substitutional La on the Al site at the 180° domain wall lying in the (21-30) plane of wurtzite AlN, IDB*-type boundary kinked every 2½ cells, advancing by displacement of its kinks, defect in the 0 charge state, 82 Å² of wall per defect by PBEsol on r2SCAN+rVV10 geometries (remark: not checked against measurements; a deeper place may be missing) → binding energy to the wall (positive if they attract) 0.064 eV
Mo (molybdenum) in Im-3m, freestanding 0.46 nm thick membrane with (111) surface orientation, made, 5 monolayers by RPBE on rescaled r2SCAN geometries → density of states at the Fermi level 0.781 states/(eV atom)
a-InGaZnO (In:Ga:Zn = 1:1:4) with one O atom replaced by N, fourfold O site in the pristine host, with Ga at 1.84 Å, Zn at 1.99 and 2.25 Å, and In at 2.18 Å by DD-PBE0 (remark: a learned potential made the glass; not checked against measurements, and a related check on crystals missed; a single hole may be bound too weakly; one site in one model) → transition level below conduction band (+1/0) 1.71 eV, transition level below conduction band (0/-1) 1.38 eV, transition level above valence band (+1/0) 1.53 eV, transition level above valence band (0/-1) 1.86 eV
bare (111) face of platinum, inhibitor layer of bis(dimethylamino)dimethylsilane (bound by SiMe2(NMe2)2 → SiC6H17N2* + ½ H2), 1.67 nm² slab cell, inhibitor loading 0.6 molecules/nm² by r2SCAN+rVV10 → fraction of the surface covered by the molecules' van der Waals spheres 0.32, diameter of the widest opening 8.0 Å, mean height of the molecules' top atoms above the surface 5.2 Å
RuY3 in Pnma, r2SCAN-relaxed structure, c < a < b by PBEsol → product ρλ of resistivity and mean free path (constant mean free path, along a) 41.9 ×10⁻¹⁶ Ω m², product ρλ of resistivity and mean free path (constant mean free path, along b) 31.7 ×10⁻¹⁶ Ω m², product ρλ of resistivity and mean free path (constant mean free path, along c) 33.8 ×10⁻¹⁶ Ω m², product ρλ of resistivity and mean free path (constant mean free path, from the conductivity's mean over directions) 35.3 ×10⁻¹⁶ Ω m²
gaseous PMe, name: methylphosphorus by ωB97M-V without VV10//ωB97X-D3(BJ) (remark: not checked against measurements) → mean static electronic polarizability 6.17 Å³
the gas-phase oxidative addition Rh(EtCp) + SiH4 → RhH(EtCp)(SiH3) by ωB97M-V//ωB97X-D3(BJ) (remark: this method missed its lab check on activation energies) → transition-state enthalpy at 298 K (relative to the separated reactants, triplet path, step 2 of 2) -60.7 kJ/mol
diffusion of the Ni self-interstitial along the Σ11 (113)[1-10] symmetric tilt grain boundary in fluorite NiSi2 by RPBE (remark: not checked against measurements; the defect's lowest form includes an antisite, and might come apart; a path might leave an antisite behind) → migration barrier (along [33-2]) 1.28 eV, migration barrier in the easiest direction minus the bulk's -0.84 eV, migration barrier in the easiest direction minus the bulk's, plus the segregation energy -2.32 eV